| Crystal | Space group | System | Method | Remark | Result | experiment |
|---|---|---|---|---|---|---|
| wurtzite AlSb | P63mc | (11-20) surface, 13.0 Å film | r²SCAN | - | calculated band gap 1.3 eV | bulk AlSb (F-43m): band gap 1.58 eV (indirect) |
| Pd₄Ni₂Si₃ | Amm2 | (010) surface, 10.6 Å thick | GGA-PBEsol | - | mean distance to the nearest neighbour 2.338 Å; distance between the film's outermost nuclei 9.367 Å; shortest distance between two atoms 2.269 Å | - |
| LaAu₂Si₂ | I4/mmm | (100) surface, 8.8 Å thick | SevenNet-0 (machine-learned potential) | - | surface energy 0.7 J/m² | - |
| Mo6SbS8 | R-3 | neutral Sb-on-S antisite (next to 3 Mo and 1 Sb), 30-atom cell, from the pure elements | GGA-PBEsol | - | formation energy 3.1 eV | - |
| BiSbSeTe₂ | R3m | - | PET-MAD-S 1.6+D3(BJ) (machine-learned potential) | - | bulk modulus 32 GPa | - |
| TaRuN | P4/nmm | neutral antisite Ta on the Ru sublattice, 24-atom supercell, referenced to the pure elements | PET-MAD-S 1.6 (machine-learned potential) | - | formation energy -1.5 eV | - |
| ordered Ge₀.₅Si₂.₅N₄ | Pm | neutral Si vacancy (site 1 of 5), supercell of 28 atoms | GGA-PBE | - | mean outward shift of the defect site's first shell of neighbours 0.131 Å; largest shift of a host atom 0.193 Å | - |
| ordered W₀.₅Mo₀.₅N | P3m1 | neutral W vacancy (site 1 of 2), supercell of 32 atoms | r²SCAN | - | density of states within about 0.4 eV of the Fermi level 0.330 states/eV per atom | - |
| ordered Hf₀.₅Ti₀.₅S₂ | P2/m | - | MACE-MPA-0+D3(BJ) (machine-learned potential) | - | volume 20 Å³ per atom | - |
| TiSnAs₂Te₂ | Imm2 | - | PET-OMAD-S (machine-learned potential) | - | volume 23 Å³ per atom | - |
| FeCo₂Pd₅ | Pm | - | LAK | - | density of states within about 0.4 eV of the Fermi level 0.654 states/eV per atom; spin polarisation near the Fermi level -64.47 %; largest spin moment on one atom 3.331 μB | - |
| B2 MgAu | Pm-3m | (110) surface, 6.9 Å film | GGA-PBEsol | - | mean distance to the nearest neighbour 2.780 Å; distance between the film's outermost nuclei 4.673 Å; shortest distance between two atoms 2.733 Å | - |
| Hf3ZrS7Se | P1 | Nb substituting for Hf (site 2 of 3), 1 in 6 | DFT-LDA | doubtful: it includes the strain energy of another functional's geometry | substitution energy 1.9 eV | - |
| ordered Hf₀.₅Zr₀.₅ | P6̄m2 | (112̄0) surface, 4.8 Å thick | GGA-PBEsol | - | work function 3.4 eV | - |
| cinnabar (HgS) | - | (101̄0) surface, 11.9 Å thick | SCAN | doubtful: it includes the strain energy of another functional's geometry | surface energy 0.3 J/m² | - |
| epsilon-GaSe | - | 2D slab, layer count 2 | PBEsol+D3(BJ) | - | electron affinity 4.1 eV | GaSe (phase not stated): electron affinity 3.35 eV |
| LaYTe₆ | Amm2 | 2D slab, layer count 2 | PBE+D3(BJ) | doubtful | cleavage energy 0.4 J/m² | - |
| WMoS3Te | P3m1 | neutral Te-on-Mo antisite, 24-atom cell, from the pure elements | optB88-vdW | - | formation energy 5.0 eV | - |
| W₂Mo | I4/mmm | (001) surface, 18.9 Å thick | PW91 | doubtful: it includes the strain energy of another functional's geometry | surface energy 4.0 J/m² | - |
| ordered Ga₀.₈Al₀.₂Sb | R3m | (112̄0) surface, 6.6 Å thick | GGA-PBE | - | mean distance to the nearest neighbour 2.688 Å; distance between the film's outermost nuclei 4.930 Å; shortest distance between two atoms 2.674 Å | - |
| Si2GeN4 | P1 | neutral N vacancy (site 8 of 16), 28-atom cell | GGA-PBE | - | net spin moment of the cell 0.999 μB; largest spin moment on one atom 0.153 μB | - |
| VCrAs₂ | Pmc2₁ | (010) surface, 6.2 Å thick | r²SCAN | - | density of states within about 0.2 eV of the Fermi level 0.811 states/eV per atom | - |
| Fe2AsI | P4mm | sheet, 1 layer | PBE+D3(BJ) | - | mean distance to the nearest neighbour 2.503 Å; height between the outermost atoms 3.698 Å; lattice constant a 3.584 Å | - |
| Ti₂NP | R3̄m | (112̄0) surface, 7.9 Å thick | GGA-PBE | - | density of states within about 0.2 eV of the Fermi level 0.557 states/eV per atom | - |
| Cd4TeSe3 | P-43m | - | r²SCAN | - | volume 30 Å³ per atom | - |
| YSc2N3 | P4/mmm | neutral Y-on-Sc antisite (site 2 of 3), 48-atom cell, from the pure elements | GGA-PBE | doubtful: it includes the strain energy of another functional's geometry | formation energy 0.7 eV | - |
| CdPTe₃ | R3̄ | 2D slab, layer count 2 | GGA-PBE | - | ionization potential 5.0 eV | - |
| ordered CdTe₀.₅Se₀.₅ | P4̄m2 | - | Stillinger-Weber (force field) | - | bulk modulus 47 GPa | - |
| ordered NiGe₀.₅Si₀.₅ | Pmc2₁ | - | GGA-PBEsol | - | volume 12 Å³ per atom | - |
| Al2Ga4P3As3 | P1 | - | GFN1-xTB (tight binding) | - | shear modulus (Hill average) 31.72 GPa; Young's modulus (Hill average) 80.84 GPa; highest zone-centre vibration of the computed cell 386.3 cm⁻¹; Poisson's ratio (Hill average) 0.274; Vickers hardness (empirical estimate) 4.790 GPa; longitudinal speed of sound in a polycrystal 5.055 km/s | - |
| CoCuSi₂ | Pmn2₁ | (010) surface, 15.6 Å thick | DFT-LDA | - | work function 4.8 eV | - |
| Al₂GaP₃ | P3m1 | Al-site Sn (site 2 of 2), substitution level 1/8 | GGA-PBE | doubtful | calculated widest gap near the Fermi level 1.194 eV | - |